Calculated properties

Nb-doped (10^19.8 cm⁻³) WS$_{2}$ alloyed with 50% WSe$_{2}$ and grown at 900 °C with an anion share of 0.7 was studied in VASP (PBEsol with hybrid band edges) (remark: in holes, at the solubility limit), where its log10 doping limit (cm⁻³) equals 20.48.

orthorhombic UHgO$_{4}$ (Cmmm) was studied in r2SCAN+rVV10, where its calculated bandgap equals 1.94 eV.